compound	system	theory	remark	areal density of O(film)–Mo(electrode) contacts [per nm²]	shortest O(film)–Mo(electrode) distance [Å]	average O(film)–Mo(electrode) bond length [Å]	areal density of W(film)–Mo(electrode) contacts [per nm²]	shortest W(film)–Mo(electrode) distance [Å]	average W(film)–Mo(electrode) bond length [Å]
(001)-oriented polar orthorhombic Hf0.5Zr0.5O2 (space group Pca2_1) between short-circuited (110)-oriented molybdenum electrodes	8 cation planes thick, ordered alloy, bcc Mo strained to fit the film, abrupt single-domain model, polarization counted from cubic fluorite, with W in place of all the outermost cations and 1 O added for each outermost cation at its top interface, polarized toward the top interface, at the interface that the polarization points toward	r2SCAN+rVV10	not checked against measurements	26.5	2.02	2.17	26.5	2.72	3.22